First-principles data

| Formula | Symmetry | System | Method | Result |
|---|---|---|---|---|
| Zr2Ge | P4/nmm | - | vdW-DF2 | DOS near E_F (about ±0.2 eV) 0.759 states/eV per atom; Voigt–Reuss–Hill shear modulus 46.21 GPa; E_Hill 120.1 GPa; stiffness matrix element C11 133.3 GPa; stiffness matrix element C12 91.74 GPa; stiffness matrix element C13 59.11 GPa |
| trigonal TiHf₂Se₃Te₃ | P3m1 | under uniaxial strain of +4.5% in the [112̄0] direction | r2SCAN+D3(BJ) | DOS near E_F (about ±0.2 eV) 0.193 states/eV per atom; total energy per atom referenced to zero strain 14.09 meV/atom; uniaxial stress (+ tensile, − compressive) 3.754 GPa |
| tetragonal MoNbTiSi | P4mm | in the TiNbMoGa lattice | MS0 | DOS near E_F (about ±0.2 eV) 0.703 states/eV per atom; Fermi velocity averaged over the Fermi surface 3.293 10⁵ m/s |
| C11b Cr2Al | I4/mmm | -0.8% biaxial strain in the (110) plane | HISS | DOS near E_F (about ±0.2 eV) 0.384 states/eV per atom; Fermi velocity averaged over the Fermi surface 5.597 10⁵ m/s; total energy per atom referenced to zero strain 2.215 meV/atom; mean in-plane stress σ_∥ (positive = tensile) -3.733 GPa |
| Mg3La | Pm-3m | - | DFT (PBEsol) | DOS near E_F (about ±0.2 eV) 1.163 states/eV per atom; Fermi velocity averaged over the Fermi surface 3.181 10⁵ m/s |
| rhombohedral PtTe | R3̄m | - | DFT (LDA) | DOS near E_F (about ±0.2 eV) 0.469 states/eV per atom; Fermi velocity averaged over the Fermi surface 7.904 10⁵ m/s |
| rhombohedral AgBaCl₆ | R3̄m | - | DFT (PBEsol) | DOS near E_F (about ±0.2 eV) 0.334 states/eV per atom; Voigt–Reuss–Hill shear modulus 8.53 GPa; E_Hill 23.30 GPa; stiffness matrix element C11 35.41 GPa; stiffness matrix element C12 16.78 GPa; stiffness matrix element C13 26.49 GPa |
| hexagonal BaSi₂ | P6₃mc | - | optB88-vdW | DOS near E_F (about ±0.2 eV) 0.165 states/eV per atom |